DFT results

We ran r2SCAN+rVV10 on the etch step F2(g) → 2 F (each on 1 Si) (F2 breaking its F-F bond) on pristine β-Si3N4(0001) (1.50 nm² surface cell) (remark: the surface is metastable, as it has a lower form) and found that its HOMO level of the slab before the etch step (E_vac = 0) is -6.21 eV, its pre-reaction lowest unoccupied energy level of the slab with respect to vacuum is -3.33 eV and its change Δp in the outward component of the cell's electric dipole moment from the starting surface to the final state with products adsorbed is -0.31 e Å.

When the etch step (*Si)2SiF2 + F2(g) → (*Si)SiF3 + *SiF (F2 breaking the Si-Si back bond; once the site has reacted with 1 F2) on F-terminated Si0.5Ge0.5(100)-(2×1) with one F per dimer atom (reacting Si initially bonded to two F (1.59, 1.59 Å) and two Si (2.33, 2.34 Å), breaking the 2.34 Å bond, cell area 1.22 nm²) is calculated with r2SCAN+rVV10 (remark: its k-points omit Γ, so the gap may be too wide; one random arrangement of the alloy), the HOMO level of the slab before the etch step (E_vac = 0) is -7.05 eV, the pre-reaction lowest unoccupied energy level of the slab with respect to vacuum is -5.56 eV, the top of the slab's occupied states relative to vacuum at the end of the step, with any evolved gas removed is -7.11 eV and the vacuum-referenced energy of the slab's lowest unoccupied state after reaction and desorption of any volatile product is -5.46 eV.

When the etch step (*O)2SiF2 + ClF3(g) → (*O)SiF3 + *OClF2 (ClF3 breaking the Si-O back bond; once the site has reacted with 1 HF) on amorphous SiO2 with 4.1 F per nm² (at the Si that starts bonded to F at 1.56, F at 1.57, O at 1.60 and O at 1.60 Å, whose 1.60 Å bond breaks, 1.45 nm² cell) is calculated with r2SCAN+rVV10 (remark: one edge is a state of the slab's back; one patch of a glass that a learned potential made; one site of one small amorphous model; the surface is metastable, as it has a lower form), the HOMO level of the slab before the etch step (E_vac = 0) is -8.84 eV and the pre-reaction lowest unoccupied energy level of the slab with respect to vacuum is -2.33 eV.

We ran r2SCAN+rVV10 on the etch step (*Si)Si(OH)3 + H2O(g) + H2O(g) → *SiH + H2O(g) + Si(OH)4(g) (H2O breaking the last Si-Si back bond, with a second H2O as the proton's relay; once the site has reacted with 2 H2O) on Si(110), with one H on each top Si atom (1.25 nm² cell) (remark: its k-points omit Γ, so the gap may be too wide; may include the relief of strain in an etched pit) and found that its top of the slab's occupied states relative to vacuum at the end of the step, with any evolved gas removed is -5.35 eV and its vacuum-referenced energy of the slab's lowest unoccupied state after reaction and desorption of any volatile product is -3.23 eV.